DFT results

| Crystal | Space group | Functional | net spin moment [Bohr magnetons per atom] |
|---|---|---|---|
| Ba$_5$P$_4$ | Cmce | r²SCAN+rVV10 | 0.00 |
| HfMgO$_3$ | R$\bar{3}$ | DFT-r2SCAN | 0.00 |
| ordered Sb$_2$Te$_{1.5}$Se$_{1.5}$ | Pmc2$_1$ | r²SCAN+rVV10 | 0.00 |
| B$_3$Nb$_2$ | Cmcm | r²SCAN+rVV10 | 0.00 |
| BeCd$_4$Te$_5$ | R3m | r²SCAN+rVV10 | 0.00 |
| Li3ZnGa6 | R-3m | r²SCAN+rVV10 | 0.00 |
| Cs$_2$PSe$_5$ | P$\bar{1}$ | r²SCAN+rVV10 | 0.00 |
| Lu$_2$Zn$_{17}$ | R$\bar{3}$m | DFT-r2SCAN | 0.00 |